{"compound": "amorphous layers of HfO2 and SiO2 between TiN(001) contacts with 1.7 × 10¹⁴ cm⁻² of additional oxygen", "system": "O atom (bonded to 2 Hf at 2.03 to 2.13 Å and 1 Ti at 2.08 Å; 2.8 Å from the defect's centre; 2.1 Å into the amorphous HfO2 from the electrode's outer plane) at an O vacancy (2.1 Å into the amorphous HfO2 from the electrode's outer plane) in a stack", "method": "r2SCAN ΔSCF", "remark": "atoms' shifts narrowly missed their lab check; one small model of the interface; includes a wider rearrangement of the stack; atoms move off their sites", "defect-induced shift in the O 1s binding energy of the same atom [eV]": -0.05}
{"compound": "amorphous SiO2 on amorphous InGaZnO4", "system": "O atom (bonded to 2 Si at 1.61 to 1.64 Å with an angle of 140°; 1.9 Å into the amorphous SiO2 from the interface) in a stack", "method": "HSE06 ΔSCF", "remark": "atoms' shifts narrowly missed their lab check; one small model of the interface; includes this model's interface dipole", "O 1s core-level shift with respect to the mean binding energy in the a-InGaZnO4 interior [eV]": 1.41}
{"compound": "In-Ga-Zn oxide (amorphous, 2:1:1 metal atomic ratio)", "system": "O atom (neighbours Ga at 1.84 Å (which has 4 O), Zn at 2.01 Å (4 O), In at 2.10 Å (5 O); 2.46 Å from the defect) at an O vacancy (charge +2; the missing O was bonded to 2 In and 1 Zn; nearest metals In at 2.2 Å, Zn at 2.4 Å, In at 2.4 Å, In at 3.1 Å and Zn at 3.2 Å)", "method": "LAK ΔSCF on r2SCAN geometries", "remark": "not checked against measurements; a learned potential made the glass; without the cell's charged background, about 0.2 eV higher per unit of positive charge", "O 1s BE shift vs. mean O BE of the defect-free film [eV]": 0.25}
{"compound": "β-Ga2O3", "space_group": "C2/m", "system": "Ge on Ga's site next to a vacancy of Ga, charge -2, on the Ga site with 4 O at 1.84 to 1.87 Å, atom: O with 3 Ga at 1.89 to 1.94 Å, 2.0 Å from the defect", "method": "PBEsol ΔSCF on r2SCAN geometries", "remark": "such values missed their lab check", "O 1s BE shift referenced to the same crystallographic site in the pristine host [eV]": -1.85, "ΔEB(O 1s) relative to the perfect-crystal O site average [eV]": -1.74}